DFT results

Y-O bond breaking by H3PO4(aq) in Y2O3 modeled as an Y(OH)2(H2O)-OY(OH)2(H2O) cluster, microsolvated by 3 extra waters, 1 mol/L etchant, metal binds the entering ligand first
functional: ωB97M-V/SMD//B3LYP-D4
remark: this method missed its lab check; the metal has fewer neighbors than in many solids, so may react far more easily than its film; the metal may hold too few waters; ωB97M-V's barriers on metals are below measured ones; forms with a further bridge, which can be much lower, were left out
Gibbs free energy barrier at 25 °C (largest rise from the reactants or any preceding minimum, including off-path minima): 46.8 kJ/mol
log10 of the per-bond transition state theory rate in s⁻¹ at 25 °C in 1 M etchant: 4.6